| crystal | symmetry | theory | result |
|---|---|---|---|
| KYP2O7 | P2_1/c | r2SCAN | P–O nearest-neighbor distance 1.51 Å; Y–O nearest-neighbor distance 2.20 Å; K–O nearest-neighbor distance 2.77 Å |
| Cs2Cu3CrF12 | R-3m | r2SCAN+U | Cr–F nearest-neighbor distance 1.83 Å; Cu–F nearest-neighbor distance 1.91 Å; Cs–F nearest-neighbor distance 3.07 Å |
| Rb2KNpF6 | P2_1/c | r2SCAN+U | Np–F nearest-neighbor distance 2.31 Å; K–F nearest-neighbor distance 2.62 Å; Rb–F nearest-neighbor distance 2.79 Å |
| Na2BSO4F3 | P-1 | r2SCAN | B–F nearest-neighbor distance 1.38 Å; S–O nearest-neighbor distance 1.45 Å; B–O nearest-neighbor distance 1.48 Å; Na–F nearest-neighbor distance 2.29 Å; Na–O nearest-neighbor distance 2.32 Å |
| MgMnPd6 | P4/mmm | r2SCAN | Mn–Pd nearest-neighbor distance 2.75 Å; shortest Pd–Pd distance 2.75 Å; Mg–Pd nearest-neighbor distance 2.77 Å |
| Sr3La4Te8 | C2/m | r2SCAN+rVV10 | La–Te nearest-neighbor distance 3.21 Å; Sr–Te nearest-neighbor distance 3.26 Å |
| CsEu(CO3)2 | C2/c | r2SCAN | C–O nearest-neighbor distance 1.27 Å; Eu–O nearest-neighbor distance 2.37 Å; Cs–O nearest-neighbor distance 3.02 Å |
| Ni9S10 | P-1 | r2SCAN | Ni–S nearest-neighbor distance 2.31 Å |
| TlMgFeCl5 | C2/c | r2SCAN+U+rVV10 | Fe–Cl nearest-neighbor distance 2.32 Å; Mg–Cl nearest-neighbor distance 2.41 Å; Tl–Cl nearest-neighbor distance 3.09 Å |
| SrIrGa2 | Pmmn | r2SCAN | Ir–Ga nearest-neighbor distance 2.54 Å; Sr–Ga nearest-neighbor distance 3.25 Å |
| Fr2LiAmCl6 | Fm-3m | r2SCAN+rVV10 | Li–Cl nearest-neighbor distance 2.58 Å; Am–Cl nearest-neighbor distance 2.70 Å; Fr–Cl nearest-neighbor distance 3.74 Å |
| La2Rh3Ge5 | Ibam | r2SCAN | Rh–Ge nearest-neighbor distance 2.45 Å; La–Ge nearest-neighbor distance 3.06 Å |
| HgBiAs | R3m | r2SCAN+rVV10 | Bi–As nearest-neighbor distance 2.79 Å; Hg–As nearest-neighbor distance 3.18 Å |
| Tl3Pu2HfS6 | C2/m | r2SCAN+rVV10 | Hf–S nearest-neighbor distance 2.57 Å; Pu–S nearest-neighbor distance 2.79 Å; Tl–S nearest-neighbor distance 3.16 Å |
| Hf3Pd2Zn4 | C2/m | r2SCAN | shortest Zn–Zn distance 2.53 Å; Pd–Zn nearest-neighbor distance 2.59 Å; shortest Hf–Hf distance 2.86 Å |
| Cu3Ni4ZrO12 | Im-3 | r2SCAN+U | Cu–O nearest-neighbor distance 1.86 Å; Ni–O nearest-neighbor distance 1.92 Å; Zr–O nearest-neighbor distance 2.45 Å |
| Ca2RhPt3Ge4 | P-4m2 | r2SCAN | Pt–Ge nearest-neighbor distance 2.47 Å; Rh–Ge nearest-neighbor distance 2.50 Å; Ca–Pt nearest-neighbor distance 3.19 Å |
| Zr3Ir2In3 | P-62m | r2SCAN | Zr–Ir nearest-neighbor distance 2.79 Å; Ir–In nearest-neighbor distance 2.96 Å |
| Ti4CuGa | Cmmm | r2SCAN | Ti–Cu nearest-neighbor distance 2.72 Å; Ti–Ga nearest-neighbor distance 2.72 Å |
| Sr2AuZn2 | Amm2 | r2SCAN | Au–Zn nearest-neighbor distance 2.71 Å; shortest Zn–Zn distance 2.77 Å; Sr–Zn nearest-neighbor distance 3.20 Å; Sr–Au nearest-neighbor distance 3.22 Å |
| KTiF4 | Pnma | r2SCAN+U | Ti–F nearest-neighbor distance 1.90 Å; K–F nearest-neighbor distance 2.64 Å |
| CuCdF5 | P-1 | r2SCAN | Cu–F nearest-neighbor distance 1.85 Å; Cd–F nearest-neighbor distance 2.14 Å |
| C22H30CdCl2N10O6S2 | P-1 | r2SCAN+rVV10 | N–H nearest-neighbor distance 1.02 Å; C–H nearest-neighbor distance 1.08 Å; O–N nearest-neighbor distance 1.23 Å; C–O nearest-neighbor distance 1.24 Å; C–N nearest-neighbor distance 1.29 Å; shortest C–C distance 1.38 Å |
| Ru | R-3m | r2SCAN | shortest Ru–Ru distance 2.60 Å |